{"formula": "second transition state in the aqueous cleavage of the Si-P bond of SiF3-PH2 (a cluster model of phosphorus-doped silicon) by HF", "case": "3 further explicit waters, etchant at 1 mol/L, associative path; at this point: 2 H transfers", "xc": "ωB97M-V/SMD//B3LYP-D4", "Si–P(leaving group) Wiberg bond index": 0.78, "intrinsic atomic orbital (IAO) charge on the Si center [e]": 1.85, "q_IAO(leaving P) [e]": 0.07}